DFT-PBE run on BVS4 (No. 82) finished: calculated smallest direct gap = 0.566 eV
HSE06@PBE run on orthorhombic ZnSiN2 finished: calculated band gap = 4.9 eV
r2SCAN+rVV10 run on beta-NaFeO2-type LiInSe2(010) surface, 8.6 Å film finished: ionization energy = 6.3 eV
DFT (LDA) run on BAlSb2 (R3m), (11-20) surface, 6.1 Å film finished: density of states within about 0.2 eV of the Fermi level = 0.217 states/eV per atom
AM05 run on Al3P2As(11-20) surface (No. 156), 5.9 Å film finished: ionization energy = 5.2 eV
DFT-PBEsol run on norsethite BaMgC2O6(11-20) surface (No. 166), 10.1 Å film finished: electron affinity = 2.8 eV
DFT-PBEsol run on ZrPdNi2Si4 (Pm) finished: density of states within about 0.4 eV of the Fermi level = 0.423 states/eV per atom
PBE+D3 run on thortveitite-type Mg2As2O7(110) surface (No. 12), 15.5 Å film (remark: doubtful: it includes the strain energy of another functional's geometry) finished: surface energy = 0.8 J/m2
MACE-MPA-0 (machine-learned potential) run on PdPtS2 (P2/m) finished: volume = 19 Å³/atom
DFT-PBE run on AuInTe2 (P3m1) (remark: doubtful) finished: mean Fermi velocity = 3.091 10⁵ m/s
DFT-PBEsol run on Na3Li3Cl4Br2 (C2/m) finished: bulk modulus = 27 GPa
DFT-PBEsol run on In2Ga2BAlAs6 (No. 8) finished: volume = 23 Å³/atom